Calculated properties

At the r2SCAN+rVV10//rev-vdW-DF2 level, CCHC(CC)CHCHCC* dissociation into CCHCCHCHCC* and C2* on O-precovered Ru(0001) (7.9 O/nm²) (surface cell area 1.02 nm²) (remark: the same calculation in rev-vdW-DF2 missed its lab check on clean surfaces' barriers; the layer rearranges into a higher form than its reference, and a lower one may exist) shows an energy barrier for the surface reaction from the adsorbed initial state of 1.65 eV, an E_a,rev (from separately adsorbed products) of 1.00 eV and a ΔE_TS relative to the clean surface (gas-phase reference for both) of 3.48 eV.

At the optB88-vdW//rev-vdW-DF2 level, MoH2* → MoH* + H* on Mo(321) (remark: the same calculation in rev-vdW-DF2 missed its lab check) shows an energy barrier for the surface reaction from the adsorbed initial state of 0.18 eV.

According to rev-vdW-DF2, the reaction CHCCH* → CHC* + CH* on Rh(211) (remark: this method missed its lab check; DFT didn't follow the whole path) has an energy barrier for the surface reaction from the adsorbed initial state of 0.64 eV.